DFT results

We ran rMS-RPBEl on Au₂AgSb (P4/mmm, #123) and found that its average Fermi velocity is 9.643 10⁵ m/s. We ran PBEsol on HfIrSi₅ (P4/mmm, #123) (remark: without LO-TO splitting) and found that its top zone-centre optical mode is 341 cm⁻¹. We ran HSE06 on ZrNbGa4 (P6/mmm) (remark: doubtful: it includes the strain energy of another functional's geometry) and found that its heat of formation is -0.28 eV atom⁻¹. When HoFe₃Cu₂ (P6/mmm, #191) is calculated with PBEsol+U, the density of states within about 0.2 eV of the Fermi energy is 1.007 states/eV per atom, the spin polarization ratio near the Fermi energy is -41.03 % and the maximum spin magnetic moment on a single atom is 3.830 μ_B.